{"formula": "*SiH2F2 → *SiH2F + *F over Mo(111)", "xc": "optB88-vdW//rev-vdW-DF2", "remark": "the same calculation in rev-vdW-DF2 missed its lab check; it probably has a faster way to split", "activation energy from the adsorbed reactant [eV]": 0.14, "ETS − E(gas-phase reactant) [eV]": -1.26}
{"formula": "surface reaction Ru(cyclo[CCHCHCHCH])(CH3)(CO)2_ads → Ru(CH3)(CO)2_ads + cyclo[CCHCHCHCH]_ads on Ru(0001)", "xc": "RPBE//rev-vdW-DF2", "activation energy from the adsorbed reactant [eV]": 1.03}
{"formula": "decomposition of *P2 to 2 *P over tetragonal MoSi2(112) with silicon termination", "xc": "r2SCAN+rVV10//rev-vdW-DF2", "remark": "the same calculation in rev-vdW-DF2 missed its lab check; the surface itself rearranges", "activation energy from the adsorbed reactant [eV]": 0.45}
{"formula": "N2* dissociation to 2 N* on Rh(111) pre-covered with 9.9 O atoms/nm²", "case": "1.01 nm² cell", "xc": "optB88-vdW//rev-vdW-DF2", "remark": "the same calculation in rev-vdW-DF2 missed its lab check on clean surfaces' barriers; the barrier may be too high, as the path starts above the reactants' lowest state; the layer rearranges into a higher form than its reference, and a lower one may exist; the search may have missed a lower arrangement of the layer", "activation energy from the adsorbed reactant [eV]": 3.99, "ETS − E(gas-phase reactant) [eV]": 3.80}
{"formula": "the reaction SiCl* → Cl* + Si* on Co(0001)", "xc": "rev-vdW-DF2", "remark": "this method missed its lab check", "activation energy from the adsorbed reactant [eV]": 0.47}
{"formula": "bond scission in SiCl2N(C(CH3)(NCH(CH3)2))(CH(CH3)2)* giving iPr-amd* + SiCl2* on NiSi(111) with mixed Ni/Si termination", "case": "iPr-amd: N,N'-diisopropylacetamidinate", "xc": "rev-vdW-DF2", "remark": "this method missed its lab check", "activation energy from the adsorbed reactant [eV]": 0.95}
{"formula": "reaction Al(CH3CH(CH2)CH3)2(iPr-amd)* → Al(CH3CH(CH2)CH3)(iPr-amd)* + CH3CH(CH2)CH3* on Al/Co-terminated CoAl(110)", "case": "iPr-amd: N,N'-diisopropylacetamidinate", "xc": "rev-vdW-DF2", "remark": "this method missed its lab check; further bonds break past the saddle", "activation energy from the adsorbed reactant [eV]": 0.08, "ETS − E(gas-phase reactant) [eV]": -1.41}
{"formula": "surface reaction CH2NH2_ads → CH2NH_ads + H_ads on CoSi(100), Co/Si termination", "xc": "optB88-vdW//rev-vdW-DF2", "remark": "the same calculation in rev-vdW-DF2 missed its lab check", "activation energy from the adsorbed reactant [eV]": 1.42}